Simulation summary

diamond cubic elemental silicon (#227), pair made of an In substitutional and a single vacancy, overall spin moment 1 μB when the defect charge is 0, 2 μB when it is -1; HISS (remark: it has rearranged away from the named sites; the spin is unsure; this method missed its lab check); (0/1-) charge transition level above the VBM: 0.69 eV; (0/1-) charge transition level below the CBM: 0.73 eV
wurtzite GaN (P63mc), interstitial Au, net spin 0 μB at charge +1 and 1 μB at charge 0, in a metastable form at charge +1; HISS (remark: this method missed its lab check); (1+/0) charge transition level above the VBM: 3.40 eV; (1+/0) charge transition level below the CBM: 0.66 eV
3C-carborundum, B substitutional on C, ground-state configuration in each charge state; hybrid DFT (HSE06) (remark: the spin is unsure; not checked against measurements); (1+/0) charge transition level above the VBM: 0.17 eV; d(E<sub>T</sub> − E<sub>V</sub>)/dp, +1/0 level: 1 meV/GPa; pressure derivative of the (+1/0) level depth below the conduction-band minimum: -4 meV/GPa
ferroelectric orthorhombic hafnium dioxide, Au substitutional on Hf; hybrid DFT (HSE06) (remark: spin-orbit coupling matters here, and is left out; less sure for a partly filled d or f shell; the host's gap may be too narrow); (2-/3-) charge transition level above the VBM: 3.58 eV; (2-/3-) charge transition level below the CBM: 2.49 eV
hafnon (hafnium orthosilicate), C interstitial defect; r2SCAN with HSE06 band edges (remark: a lower state may be missing; the host's gap may be too narrow); (2+/0) charge transition level above the VBM: 3.32 eV; (2+/0) charge transition level below the CBM: 3.92 eV; (0/1-) charge transition level above the VBM: 4.08 eV; (0/1-) charge transition level below the CBM: 3.17 eV; (1-/2-) charge transition level above the VBM: 4.68 eV; (1-/2-) charge transition level below the CBM: 2.56 eV
GeAsSe (#52), Co interstitial defect; DD-RSH-CAM (remark: a lower state may be missing; less sure for a partly filled d or f shell; this method missed its lab check); (2+/1+) charge transition level above the VBM: 1.99 eV; (2+/1+) charge transition level below the CBM: 0.49 eV
zinc-blende gallium(III) arsenide (#216), Ti substitutional on Ga, ground-state configuration in each charge state; DFT (r2SCAN); (1+/0) charge transition level above the VBM: 0.38 eV; d(E<sub>T</sub> − E<sub>V</sub>)/dp, +1/0 level: -1 meV/GPa; pressure derivative of the (+1/0) level depth below the conduction-band minimum: 111 meV/GPa; vs lab value: GaAs (F-43m): defect level above the valence band = 0.6 eV (for Ti, donor, Ti3+/Ti4+, Ga site, capacitance spectroscopy)
adsorbed Cl atom (Cl_ad) on free-standing monolayer 1T-ZrS<sub>2</sub>; r2SCAN+rVV10 with spin–orbit coupling (remark: such values missed their lab check); (1+/1-) charge transition level above the VBM: 0.55 eV; (1+/1-) charge transition level below the CBM: 0.94 eV; ε(+1/-1) − E<sub>vac</sub>: -6.20 eV
boron nitride (#216), Cr substitutional on B, ground-state configuration in each charge state; DFT (r2SCAN) (remark: not checked against measurements); (0/1-) charge transition level above the VBM: 3.92 eV; d(E<sub>T</sub> − E<sub>V</sub>)/dp, 0/-1 level: 8 meV/GPa; pressure derivative of the (0/-1) level depth below the conduction-band minimum: -5 meV/GPa
intralayer interstitial Ni in free-standing monolayer WS<sub>2</sub> (2H phase); dielectric-dependent range-separated hybrid r2SCAN (remark: the same atoms are lower as another defect; such values missed their lab check); (1+/0) charge transition level above the VBM: 0.59 eV; (1+/0) charge transition level below the CBM: 2.33 eV; ε(+1/0) − E<sub>vac</sub>: -5.84 eV
rutile SnO2 (P42/mnm), Al on Sn's site next to F on O's site, in its lowest form at each charge; hybrid DFT (HSE06) (remark: its two charges lie on unlike sites or axes; not checked against measurements); (1+/0) charge transition level above the VBM: 0.37 eV; d(E<sub>T</sub> − E<sub>V</sub>)/dp, +1/0 level: -5 meV/GPa; pressure derivative of the (+1/0) level depth below the conduction-band minimum: 60 meV/GPa
GeSi3 (P-4m2), Rh on Ge's site, an ordered alloy; G₀W₀@r2SCAN + r2SCAN relaxation energies (remark: less sure for a partly filled d or f shell; not converged with the cell's size; not checked against measurements); (1+/0) charge transition level above the VBM: 0.50 eV; (0/1-) charge transition level above the VBM: 0.86 eV
α-beryllia, Cu substitutional on Be; r2SCAN with HSE06 band edges (remark: less sure for a partly filled d or f shell; the carriers may be the host's own; a charge may not be stable; the host's gap may be too narrow; this method missed its lab check); (2+/1+) charge transition level above the VBM: 0.31 eV; (2+/1+) charge transition level below the CBM: 9.25 eV
GaAl<sub>7</sub>N<sub>8</sub> (#8), Ru substitutional on Al, ordered compound, not a random alloy, Wyckoff site 4b, 4 × N at d<sub>avg</sub> = 1.89 Å; r2SCAN with HSE06 band edges (remark: less sure for a partly filled d or f shell; the host's gap may be too narrow); (1-/2-) charge transition level above the VBM: 4.42 eV; (1-/2-) charge transition level below the CBM: 0.80 eV
YAG (yttrium aluminum garnet) (#230), S substitutional on O; r2SCAN with HSE06 band edges (remark: the host's gap may be too narrow); (2+/0) charge transition level above the VBM: 1.89 eV; (2+/0) charge transition level below the CBM: 4.37 eV
Ge<sub>4</sub>Se<sub>3</sub>S (#2), C substitutional on Se, ordered-alloy cell, site 2i, Ge coordination number 3, mean interatomic distance to these Ge atoms 2.57 Å; hybrid DFT (HSE06) (remark: may be too deep; a charge may not be stable; a less sure level); (0/1-) charge transition level above the VBM: 0.23 eV; (0/1-) charge transition level below the CBM: 1.24 eV
germanium-I, Sr substitutional; hybrid DFT (HSE06) (remark: an unsure finite-size correction; not converged with the cell's size; spin-orbit coupling matters here, and is left out; a charge may not be stable; this method missed its lab check); (0/1-) charge transition level above the VBM: 0.23 eV; (0/1-) charge transition level below the CBM: 0.53 eV; (1-/2-) charge transition level above the VBM: 0.35 eV; (1-/2-) charge transition level below the CBM: 0.41 eV
rhombohedral antimony tritelluride, Ge substitutional on Te, substitutional on Wyckoff letter c (multiplicity 6), antimony coordination number 3, mean neighbour distance 3.00 Å; HSE06 + a hydrogenic model with r2SCAN's band mass (remark: an unsure finite-size correction; spin-orbit coupling matters here, and is left out; this method missed its lab check); (0/1-) charge transition level above the VBM: 0.00 eV; (0/1-) charge transition level below the CBM: 0.43 eV; (1-/2-) charge transition level above the VBM: 0.00 eV; (1-/2-) charge transition level below the CBM: 0.43 eV
hafnium zirconate (#7), pair made of a Ga substitutional on Hf and a vacant O site, ordered alloy, ground-state structure in each charge state; DFT (r2SCAN) (remark: its two charges lie on unlike sites or axes; not checked against measurements); (1+/1-) charge transition level above the VBM: 2.94 eV; d(E<sub>T</sub> − E<sub>V</sub>)/dp, +1/-1 level: 13 meV/GPa; pressure derivative of the (+1/-1) level depth below the conduction-band minimum: 0 meV/GPa
alpha-quartz silicon dioxide (#154), Ag interstitial defect, ground-state configuration in each charge state; DD-r2SCAN (remark: a doubtful state; not checked against measurements); (1+/1-) charge transition level above the VBM: 7.52 eV; d(E<sub>T</sub> − E<sub>V</sub>)/dp, +1/-1 level: 86 meV/GPa; pressure derivative of the (+1/-1) level depth below the conduction-band minimum: 43 meV/GPa
substitutional defect P_Sn in an unsupported 1T-SnS<sub>2</sub> sheet one monolayer thick; hybrid DFT (HSE06) (remark: such values missed their lab check); (1+/0) charge transition level above the VBM: 1.51 eV; (1+/0) charge transition level below the CBM: 1.01 eV; ε(+1/0) − E<sub>vac</sub>: -5.93 eV; (0/1-) charge transition level above the VBM: 1.85 eV; (0/1-) charge transition level below the CBM: 0.67 eV; ε(0/-1) − E<sub>vac</sub>: -5.59 eV
Al_Se in free-standing monolayer 2H-WSe<sub>2</sub>; hybrid DFT (HSE06) (remark: such values missed their lab check); (0/1-) charge transition level above the VBM: 1.07 eV; (0/1-) charge transition level below the CBM: 1.01 eV; ε(0/-1) − E<sub>vac</sub>: -4.41 eV; (1-/2-) charge transition level above the VBM: 2.53 eV; (1-/2-) charge transition level below the CBM: -0.45 eV; ε(-1/-2) − E<sub>vac</sub>: -2.95 eV
S_Pd substitutional impurity in unsupported 2D penta-PdS<sub>2</sub>; dielectric-dependent range-separated hybrid r2SCAN (remark: such values missed their lab check); (1+/0) charge transition level above the VBM: 0.29 eV; (1+/0) charge transition level below the CBM: 2.47 eV; ε(+1/0) − E<sub>vac</sub>: -6.24 eV
α-trisilicon tetranitride, Sb substitutional on Si, substitutional on Wyckoff letter c (multiplicity 6), nitrogen coordination number 4, mean neighbour distance 1.74 Å; G₀W₀@r2SCAN + r2SCAN relaxation energies (remark: the host's gap may be too narrow; not converged with the cell's size; not checked against measurements); (1+/1-) charge transition level above the VBM: 3.36 eV